We ran DFT (r2SCAN) on Ce-alloyed polar Pca2₁ HfO2 with Ce on 18.8% of cation sites (mechanically free, single SQS configuration Hf26Ce6O64, uniform polarization flip, spacer layers turn polar and polar layers turn into spacers) (remark: the same calculation in r2SCAN+rVV10 missed its lab check; another path to the same state is lower; real films switch at far lower fields) and found that its intrinsic coercive field from the path's steepest slope (forward) is 11.0 MV/cm and its intrinsic coercive field from the path's steepest slope (backward) is 10.7 MV/cm.
We ran rev-vdW-DF2//r²SCAN+rVV10 on HfCl4 adsorbate on a fluorinated anatase TiO2(101) slab with 5.2 nm⁻² terminal F and 5.2 nm⁻² bridging F (molecularly adsorbed at 0.86 per nm²) (remark: not checked against measurements) and found that its adsorption energy (negative if bound) is -0.35 eV.
We ran HSE06-D3(BJ)//r²SCAN+rVV10 on the etch step (*Si)2SiF2 + HCl(g) → (*Si)SiClF2 + *SiH (HCl breaking the Si-Si back bond; once the site has reacted with 1 HF) on Si(111) with a full layer of H, one on each top Si atom (1.15 nm² surface cell) (remark: r2SCAN+rVV10 missed its lab check on barriers) and found that its activation barrier (from the adsorbed state) is 1.56 eV, its transition-state energy (relative to the separated reactants) is 1.33 eV and its reverse barrier is 1.95 eV.
When Zn(C2H5)F adsorbed on Rh(111) is calculated with detailed balance with unit sticking on optB88-vdW//rev-vdW-DF2 (remark: the same calculation in rev-vdW-DF2 missed its lab check on binding energies; some starts fell apart, so it may be short-lived), the log10 of the desorption rate constant in s⁻¹ (200 °C) is 1.8, the log10 of the desorption rate constant in s⁻¹ (300 °C) is 4.3 and the log10 of the desorption rate constant in s⁻¹ (400 °C) is 5.9.
We ran hybrid DFT (HSE06) on Zn(Ga)-Zn(Ga) in InGaZnO4 (#10) (Ga and Zn ordered in rows, charge +1, spin 3/2, about Cs symmetry, nucleus: Ga with 5 O at 1.84 to 2.15 Å, 3.97 Å from the atom with the most spin, mean of 2 alike) (remark: the sign means little, as η is near 1) and found that its quadrupole coupling eQVzz/h of ⁶⁹Ga is -18.9 MHz and its field-gradient asymmetry η is 0.93.
When an O atom (bonded to 4 In; 2.83 Å from the defect) at an O vacancy holding one H (charge +1; as H on metal; the missing O was bonded to 4 In; nearest metals In at 2.0 Å, In at 2.1 Å, In at 2.2 Å, In at 2.8 Å and In at 3.7 Å) in amorphous 4:1:1 indium-gallium-zinc oxide is calculated with DFT (r2SCAN) (remark: not checked against measurements; a learned potential made the glass; without the cell's charged background, about 0.2 eV higher per unit of positive charge; with the core hole its sign may differ), the initial-state O 1s binding-energy shift (relative to its element's mean in the defect-free film) is 0.69 eV and the initial-state O 1s binding-energy shift (relative to the same atom without the defect) is -0.02 eV.
We ran B3LYP-D4/C-PCM on Si-O bond cleavage in Si(OH)F2-OH by HF in aqueous solution (plus 3 explicit H2O, etchant conc. 1 M, proceeding associatively) (remark: this method missed its lab check) and found that its Gibbs energy rise at 25 °C (between the two points that set ωB97M-V's barrier) is 30.4 kJ/mol.
When the aqueous conversion of [Zn(C6H5O)(H2O)5]⁺ (octahedral, singlet, ligand bound by 1 phenolic O) to [Zn(C6H5O)(H2O)4]⁺ (trigonal bipyramidal, singlet, ligand bound by 1 phenolic O) (balanced by liquid water; ligand, in any protonation state: phenolate) is calculated with r²SCAN-D4/SMD//B3LYP-D4 with no outer waters (remark: not checked against measurements), the standard Gibbs energy change at 25 °C is 5.4 kJ/mol.
When electron-impact cracking of OsOCl3 gas to OsCl3⁺ + O + 2e⁻ is calculated with PBE0-D3(BJ)//ωB97X-D3(BJ) (remark: not checked against measurements), the thermochemical threshold energy at 0 K is 13.79 eV.
When Ni on Ga's site at the threading edge (a-type) dislocation in GaN (P63mc) (Burgers vector 1/3⟨11-20⟩, line along [0001], glide plane (1-100), core structure: 5/7 ring, one defect per 10.4 Å of line) is calculated with dielectric-dependent r²SCAN hybrid on r²SCAN geometries (remark: the same calculation in r2SCAN missed its lab check in Si), the binding energy to the dislocation (positive if they attract, Fermi level 51% of the way up the gap, charge +1 at the core and 0 in the bulk) is 1.85 eV.
We ran CCSD(T)//ωB97X-D3(BJ) on the gas-phase dissociation Ru(CO)2(PH3) → Ru(CO)(PH3) + CO (remark: not checked against measurements; a ground state's spin is unsure) and found that its bond dissociation energy at 0 K is 2.05 eV.
We ran DFT-PBEsol on Ga on Sc's site in L12 Al3Sc (Pm-3m) (remark: not checked against measurements) and found that its relaxation volume is 2.4 Å³, its slope of the formation energy with tensile biaxial strain in the (001) plane is -21 meV/% and its slope of the formation energy with tensile strain under uniaxial stress along [100] is -9 meV/%.
When the aqueous equilibrium [SiO(OH)3]⁻ + C6H6O3 ⇌ [Si(C6H5O3)(OH)4]⁻ (ligand, in any protonation state: maltolate) is calculated with ωB97M-V/SMD//B3LYP-D4 with 12 explicit outer waters plus a DLPNO-CCSD(T) correction found without them (remark: not checked against measurements, and ωB97M-V/SMD's mean absolute error on binding constants is 1.8 log units), the log10 of the equilibrium constant at 25 °C is -2.7.
We ran DFT (r2SCAN) on S substituting for Ru at the Σ9 (221)[1-10] symmetric tilt grain boundary in CsCl-type RuAl (1.25 solute atoms per nm²) and found that its shortest S-Ru distance is 2.30 Å, its shortest S-Al distance is 2.38 Å, its Bader charge of the S solute is -1.13 e and its expansion normal to the boundary, relative to the clean one is 0.07 Å.
When the capture of a free electron by vapor-phase Co(CO)2(NO)(OH2) with dissociation to Co(CO)2(NO)⁻ + H2O is calculated with PBE0-D3(BJ)//ωB97X-D3(BJ) (remark: not checked against measurements), the thermochemical threshold energy at 0 K is -1.24 eV.
We ran harmonic transition-state theory on r²SCAN+rVV10//rev-vdW-DF2 on SiI* → I* + Si* on Si-terminated PtSi(011) (b < a < c setting) (remark: the same calculation in rev-vdW-DF2 missed its lab check on barriers) and found that its log10 of the forward rate constant in s⁻¹ (200 °C) is 11.4, its log10 of the forward rate constant in s⁻¹ (300 °C) is 11.6, its log10 of the forward rate constant in s⁻¹ (400 °C) is 11.7 and its log10 of the backward rate constant in s⁻¹ (300 °C, per site at unit coverages) is 7.3.
We ran PBEsol + non-self-consistent spin-orbit coupling on rescaled r²SCAN geometries on a free-standing (111) slab, 1.82 nm thick, of IrAl (#221) (21 atomic layers, Al-terminated on both sides, T = 300 K, transport along [10-1]) (remark: not checked against measurements) and found that its ballistic conductance per width is 8.76 G₀/nm, its ballistic conductance per cross-sectional area is 0.374 ×10¹⁵ S/m², its ratio to the bulk's ballistic conductance per area is 1.22 and its ratio to the bulk's conductivity (at the same constant relaxation time) is 0.982.
We ran ωB97M-V//ωB97X-D3(BJ) on the reaction TiF4(NH3)(g) + e⁻ → TiF3(NH3)(g) + F⁻(g) (remark: not checked against measurements) and found that its thermochemical threshold energy at 0 K is 1.96 eV.
When COS on an a-Al2O3 surface with an OH density of 7.2 nm⁻² (molecularly adsorbed at 0.90 per nm²) is calculated with rev-vdW-DF2//r²SCAN+rVV10 (remark: not checked against measurements; one small patch, and a learned potential made the glass; the surface is metastable, as it has a lower form), the adsorption energy (negative if bound) is -0.38 eV.
When the reaction O-H* + HfCp(OMe)3 → O-Hf(OMe)3* + CpH (HfCp(OMe)3 = (cyclopentadienyl)trimethoxohafnium) at a full inhibitor layer of bis(dimethylamino)dimethylsilane (bound by SiMe2(NMe2)2 + H* → SiC4H12N* + C2H7N; 1.7 per nm²) on amorphous HfO2 with 6.7 OH per nm² (1.19 nm² cell, gas at 10 Pa) is calculated with transition-state theory on optB88-vdW//r²SCAN+rVV10 (remark: not checked against measurements; one patch of a glass that a learned potential made; with estimated vibrations), the log10 of the rate constant of the reaction from the adsorbed state in s⁻¹ (250 °C) is -3.2.
When a single Co adatom at an A step (with a square microfacet) of Al(111) is calculated with DFT-PBEsol (remark: the same calculation in r2SCAN+rVV10 missed its lab check on metal adatoms; the adatom is metastable, as it's lower once it enters or rearranges the surface), the adsorption energy at the step's foot, from the free atom (negative if bound) is -5.831 eV.
When initially clean Ru(0001) after adsorption of 4.0 N atoms per nm² (0.76 nm² surface cell) is calculated with RPBE//r²SCAN+rVV10 (remark: r2SCAN+rVV10 missed its lab check on level shifts), the work function is 5.12 eV and the change in work function from the unmodified surface is 0.33 eV.
When the gas-phase reaction BH2OCH(CH2N(CH3)2)(CH3) → CH3N(CH3)CH2CHCH2 + BH2OH is calculated with CCSD(T)//PBE0-D3(BJ) (remark: the same calculation in ωB97M-V missed its lab check on main-group barriers), the activation enthalpy at 298 K (one step) is 257.6 kJ/mol.
When the reactant complex of the gas-phase protolysis NbI5 + CH3OH → Nb(CH3O)I4 + HI (singlet) is calculated with ωB97M-V//ωB97X-D3(BJ) (remark: not checked against measurements), the enthalpy at 298 K relative to the separated reactants is -69.5 kJ/mol.